First-principles data

With PBE, we obtain for CsY<sub>2</sub>Te<sub>3</sub> [P-6m2] a volume of 36.4 Å^3/atom. Calculations on ZrSiTe [P4/nmm] with PBE yield a calculated band gap of 0.00 eV. Calculations on Ra2RuH6 [P-3m1] with r2SCAN+rVV10 yield a magnetic moment per atom of 0.00 μB per atom. As measured, BaUO4 (Pbcm) has a formation enthalpy of -1997.1 kJ/mol. Calculations on barium uranate (BaUO<sub>4</sub>) [P2<sub>1</sub>/c] with r2SCAN+rVV10 yield a formation energy of -3.42 eV/atom. With HSE06, we obtain for Ba<sub>2</sub>PI [R-3m] a calculated band gap of 1.91 eV. With DD-r2SCANH with spin-orbit coupling, we obtain for CuScSe<sub>2</sub> [P3m1] a calculated band gap of 1.36 eV. With r2SCAN, we obtain for LuIr<sub>2</sub>B<sub>2</sub> [Fddd] a formation energy of -0.79 eV/atom. With r2SCAN, we obtain for the SrNiGe(100) surface [Pnma] (treated as non-magnetic) an E<sub>vac</sub> − E<sub>F</sub> of 3.04 eV. Calculations on Na2BaSiTe4 [I-42m] with r2SCAN+rVV10 yield a magnetic moment per atom of 0.00 μB per atom. Calculations on the CrRh<sub>2</sub>Te<sub>4</sub>(101) surface [C2/m] with RPBE yield a ΔE<sub>ads</sub>(CO) at the RPBE level of -1.00 eV. With VASP (PBE), we obtain for NV⁻ in 3C-SiC (cap: Ge, back: Sn) at strain ε = (−2, 0, 0)% an axial zero-field splitting of 1539 MHz, a rhombic zero-field splitting of 122 MHz, an isotropic ¹³C hyperfine coupling constant A<sub>iso</sub> at C1 of 70.2 MHz and a dipolar coupling constant b for ¹³C on site C1 of 21.5 MHz. Experimentally, In2Ge2O7 (C2/m) has a band gap of 4.43 eV. Calculations on indium germanate (In<sub>2</sub>Ge<sub>2</sub>O<sub>7</sub>) [Fd-3m] with HSE06 yield a calculated band gap of 3.16 eV.